DFT-PBE gives ZnInAl₃ (#2) (remark: doubtful: it includes the strain energy of another functional's geometry) a formation energy referenced to the C2/m phases of Zn₂Al₃ and In₂Al₃ of 44.19 meV atom⁻¹.